DFT results

We ran DFT-HSE06 on Be on B's site next to a vacancy of B in cubic BAs [F-43m] (in its lowest form at each charge) (remark: the spin is unsure; not checked against measurements) and found that its transition level above valence band (0/-1) is 0.42 eV, its pressure coefficient of the transition level's height above the valence band (0/-1) is -6 meV/GPa and its pressure coefficient of the transition level's depth below the conduction band (0/-1) is 0 meV/GPa.

When a Pd atom occupying a Sb lattice site in orthorhombic Sb<sub>2</sub>Se<sub>3</sub> (4c site, 5-fold coordinated by selenium, average site–Se distance 2.84 Å) is calculated with DFT-HSE06 (remark: less sure for a partly filled d or f shell), the transition level above valence band (+1/0) is 0.20 eV, the transition level below conduction band (+1/0) is 1.24 eV, the transition level above valence band (0/-1) is 0.57 eV, the transition level below conduction band (0/-1) is 0.87 eV, the transition level above valence band (-1/-3) is 1.13 eV and the transition level below conduction band (-1/-3) is 0.31 eV.